Calculated properties

crystal, space group, theory, ρ [g/cm^3], energy relative to competing phases [meV atom⁻¹], cohesive energy (E_coh) [eV per atom], electronic DOS g(E_F) [per eV per atom], measured
SrB6, Pm-3m, r2SCAN, 3.44, -254, 6.09, 0.01, density = 3.39 g/cm³